| formula | space group | functional | result |
|---|---|---|---|
| Pb4SnSe4Te | R3m | SevenNet-0 (machine-learned potential) | G_Hill 18.12 GPa; modulus of elasticity (Hill average) 47.18 GPa; elastic modulus C11 61.61 GPa; elastic modulus C12 22.85 GPa; elastic modulus C13 33.56 GPa; elastic modulus C33 54.29 GPa |
| CoNiCu2 | Pmmm | EAM (force field) | G_Hill 68.17 GPa; modulus of elasticity (Hill average) 176.9 GPa; VRH Poisson's ratio 0.298; isotropic aggregate V_P 5.150 km/s; polycrystalline shear wave velocity 2.764 km/s; elastic Debye temperature θ_D 408.4 K |
| Be3ZnSTe3 | R3m, rhombohedral | MACE-MPA-0+D3(BJ) (machine-learned potential) | G_Hill 33.42 GPa; modulus of elasticity (Hill average) 85.57 GPa; elastic modulus C11 109.8 GPa; elastic modulus C12 37.62 GPa; elastic modulus C13 39.82 GPa; elastic modulus C33 132.5 GPa |
| CoAg2Cu | C2/m, monoclinic | EAM (force field) | G_Hill 42.75 GPa; modulus of elasticity (Hill average) 116.1 GPa; VRH Poisson's ratio 0.358; isotropic aggregate V_P 4.479 km/s; polycrystalline shear wave velocity 2.108 km/s; elastic Debye temperature θ_D 289.0 K |
| CrW3 | Fm-3m, cubic | PET-OMat-S (machine-learned potential) | G_Hill 123.8 GPa; modulus of elasticity (Hill average) 322.4 GPa; maximum zone-centre vibrational frequency of the computational cell 235.7 1/cm; ΔH_mix from the Im-3m end members Cr and W 63.77 meV per atom; VRH Poisson's ratio 0.302; isotropic aggregate V_P 5.130 km/s |
| FeCo4 | C2/m, monoclinic | PET-OMat-S (machine-learned potential) | G_Hill 78.37 GPa; modulus of elasticity (Hill average) 204.3 GPa |
| Mg6TeSeO12 | R-3, rhombohedral | MACE-MPA-0+D3(BJ) (machine-learned potential) | G_Hill 74.22 GPa; modulus of elasticity (Hill average) 189.2 GPa; elastic modulus C11 250.4 GPa; elastic modulus C12 91.83 GPa; elastic modulus C13 88.00 GPa; elastic modulus C33 224.0 GPa |
| In2PSb | Cm, monoclinic | PET-MAD-S 1.6 (machine-learned potential) | G_Hill 24.98 GPa; modulus of elasticity (Hill average) 64.68 GPa; VRH Poisson's ratio 0.295; empirically estimated Vickers hardness 3.771 GPa; isotropic aggregate V_P 4.026 km/s; polycrystalline shear wave velocity 2.171 km/s |
| PdNiGe2 | Pmn2_1, orthorhombic | MACE-MPA-0 (machine-learned potential) | G_Hill 44.25 GPa; modulus of elasticity (Hill average) 118.1 GPa |
| La2SeO6 | C2/c, monoclinic | MACE-MPA-0+D3(BJ) (machine-learned potential) | G_Hill 40.23 GPa; modulus of elasticity (Hill average) 108.2 GPa; maximum zone-centre vibrational frequency of the computational cell 835.8 1/cm; VRH Poisson's ratio 0.345; isotropic aggregate V_P 5.399 km/s; polycrystalline shear wave velocity 2.628 km/s |
| Sn7ZnO8 | Pmm2, orthorhombic | SevenNet-l3i5+D3(BJ) (machine-learned potential) | G_Hill 19.84 GPa; modulus of elasticity (Hill average) 49.74 GPa; VRH Poisson's ratio 0.253 |
| GeSb2S2Te2 | R3m, rhombohedral | rVV10 | G_Hill 20.15 GPa; modulus of elasticity (Hill average) 51.16 GPa; elastic modulus C11 79.19 GPa; elastic modulus C12 28.00 GPa |
| Sc2YInO6 | R3, rhombohedral | DFT (LDA) | G_Hill 73.91 GPa; modulus of elasticity (Hill average) 194.8 GPa; maximum zone-centre vibrational frequency of the computational cell 649.7 1/cm; formation energy referenced to the R3c phases of ScInO3 and ScYO3 11.81 meV per atom; VRH Poisson's ratio 0.318; isotropic aggregate V_P 7.203 km/s |
| NaLi2Sc3N3Cl3 | Cm, monoclinic | PET-MAD-S 1.6 (machine-learned potential) | G_Hill 43.12 GPa; modulus of elasticity (Hill average) 107.0 GPa; maximum zone-centre vibrational frequency of the computational cell 584.5 1/cm; formation energy referenced to the R3m phases of NaScNCl and LiScNCl 6.724 meV per atom; VRH Poisson's ratio 0.241; isotropic aggregate V_P 6.498 km/s |
| NaLi2N3C3O3 | Cm | DFT-PBE | G_Hill 6.77 GPa; modulus of elasticity (Hill average) 18.10 GPa; maximum zone-centre vibrational frequency of the computational cell 2249 1/cm; formation energy referenced to the R3m phases of NaNCO and LiNCO 5.043 meV per atom; VRH Poisson's ratio 0.336; isotropic aggregate V_P 3.912 km/s |
| InGaSb2 | P3m1, trigonal | PET-OMat-S (machine-learned potential) | G_Hill 20.90 GPa; modulus of elasticity (Hill average) 53.17 GPa; elastic modulus C11 68.31 GPa; elastic modulus C12 27.70 GPa; elastic modulus C13 19.07 GPa; elastic modulus C33 81.37 GPa |